{"formula": "MnSn(BO3)2(10-14) surface", "sg": "R-3", "case": "top layer O, then O and MnSnB2O2, from the bulk band edges", "xc": "HSE06", "electron affinity [eV]": 3.30}
{"formula": "MgHg2S3(010) surface", "sg": "Cmc21", "case": "top layer S, then MgHg2S2, from the bulk band edges", "xc": "r2SCAN+rVV10", "electron affinity [eV]": 5.10}